DFT results

According to SG4, a (101̄0) slab of ScAu₅ [P6̄2m, hexagonal] (8.6 Å thick film) (remark: doubtful: it includes the strain energy of another functional's geometry) has a surface formation energy of 1.20 J m⁻². According to PBEsol, the neutral v_Pt defect in RuPtGa₂ [P4/mmm, tetragonal] (32-atom cell, chemical potentials of the pure elements) has an energy of formation of 1.19 eV. According to HLE16, a (010) slab of SrZnO₂ [Pnma, orthorhombic] (6.6 Å thick film) has a VBM depth below vacuum of 6.22 eV. According to rev-vdW-DF2, the Ta_Zr defect in 1T-ZrTe₂ [P3̄m1, trigonal] (site fraction 1/9) has a substitutional energy of 1.91 eV. At the LDA level, the (001) surface of NiAu6Cu5 [Immm] (6.0 Å film) (remark: doubtful: it includes the strain energy of another functional's geometry) shows a surface formation energy of 1.89 J m⁻². According to r2SCAN, the neutral Gaᵢ defect in In₃Ga₂P₄Sb [P1, triclinic] (supercell of 40 atoms) has a computed largest eigenvalue gap in the neighborhood of the Fermi level of 0.822 eV and a computed energy separation between the highest filled and lowest empty states of 0.000 eV. According to HSE06, a (100) slab of Ag₂Al [P4/nmm, tetragonal] (7.1 Å thick film) (remark: doubtful) has a D(E) averaged from about 0.2 eV below to about 0.2 eV above EF of 0.331 states/eV per atom. According to r²SCAN+SOC, Sc₂AuGa₃ [P3m1, trigonal] (remark: doubtful: it includes the strain energy of another functional's geometry) has a formation energy per atom of -0.76 eV/atom. At the PET-MAD-S 1.6 (machine-learned potential) level, La₃Zn₂ [I4/mmm, tetragonal] shows a single-crystal elastic constant C44 of 20.27 GPa, a VRH Poisson's ratio of 0.331, a polycrystalline P-wave velocity of 2.832 km/s, a vt (polycrystal) of 1.424 km/s and a θD from the mean sound velocity of 155.4 K. According to LDA, a neutral In vacancy in Hf5In [P4/mmm] (24-atom cell) has a D(E) averaged from about 0.4 eV below to about 0.4 eV above EF of 1.200 states/eV per atom. At the PBEsol level, a (010) slab of LaPdCuSn₂ [P2₁/m, monoclinic] (6.7 Å thick film) shows a D(E) averaged from about 0.2 eV below to about 0.2 eV above EF of 0.779 states/eV per atom. According to SevenNet-0 (machine-learned potential), a neutral He interstitial in K2IrF6 [P-3m1] (27-atom cell, from the pure elements) has an energy of formation of -0.03 eV. At the HSE06 level, the (110) surface of WCoPt [Imm2] (10.9 Å film) shows a D(E) averaged from about 0.2 eV below to about 0.2 eV above EF of 0.520 states/eV per atom. According to r2SCAN, the (11-20) surface of NaLuSe2 [R-3m] (10.0 Å film) has an E_vac − E_CBM of 2.86 eV. At the r2SCAN level, Zr substituting for Ti in Ti3Zn3N [Fd-3m] (1 in 12) shows a substitutional energy of 0.13 eV. At the PBEsol level, the neutral v_Mg defect in Rb₂MgCl₂Br₂ [I4/mmm, tetragonal] (supercell of 35 atoms) shows a net magnetic moment of the simulation cell (spin only) of 2 μB and a largest atomic spin magnetic moment of 0.263 μB. At the SCAN level, the neutral v_Zr defect in Li₂CaZrAs₄ [P4mm, tetragonal] (supercell of 32 atoms) shows a D(E) averaged from about 0.4 eV below to about 0.4 eV above EF of 0.410 states/eV per atom. According to PBEsol, SrCa₃Au₈Al₄ [Imm2, orthorhombic] has a computed E_gap of 0.00 eV. At the r2SCAN level, a (100) slab of Zr₅FePt₂ [Pbam, orthorhombic] (7.2 Å thick film) shows a nearest-neighbor distance averaged over all atoms of 2.507 angstrom, a separation of the film's two opposite outermost atomic planes of 5.903 angstrom and a minimum atomic pair distance r_min of 2.258 angstrom. At the r2SCAN level, the neutral Fᵢ defect in CaZn₃F₈ [Cm, monoclinic] (supercell of 36 atoms) shows a largest atomic spin magnetic moment of 0.085 μB. At the r2SCAN level, Sn₅SiN₈ [Pm, monoclinic] shows a volume of 15.3 Å3/atom. At the rVV10 level, a nanosheet of SbSeO [C2, monoclinic] (3-layer slab) shows an E_vac − E_CBM of 3.98 eV. At the r²SCAN+D3(BJ)-ATM level, a (100) slab of CrB-type NbB [Cmcm, orthorhombic] (4.9 Å thick film) shows a work function Φ of 3.90 eV. In experiments on NbB (Cmcm), the work function is 3.61 eV (298 K). At the PBEsol level, the Ra_Cs defect (site 2 of 2) in CsFeF₄ [P4/nmm, tetragonal] (site fraction 1/4) (remark: not the ground state) shows a net magnetic moment of the simulation cell (spin only) of 19 μB and a largest atomic spin magnetic moment of 4.065 μB.